We ran r2SCAN on HSE06 geometries on Ti on Hf's site next to interstitial F in monoclinic HfO2 (space group P21/c) (charge -2, spin 1/2, about C1 symmetry, nucleus: Hf with 7 O at 2.01 to 2.32 Å, 3.72 Å from the atom with the most spin) (remark: hardly checked against measurements for such a metal; the isotropic part lacks core polarization) and found that its A_iso(¹⁷⁷Hf) is 10.5 MHz and its ¹⁷⁷Hf anisotropic hyperfine parameter b (A∥ = a + 2b) is 0.50 MHz.